{"compound": "Ga3AlN2P2", "space_group": "Cm", "system": "neutral Ga vacancy (next to 2 N), 32-atom cell, from the pure elements", "method": "r2SCAN+D3(BJ)-ATM", "remark": "doubtful: it includes the strain energy of another functional's geometry", "defect formation enthalpy ΔHf [eV]": 3.77}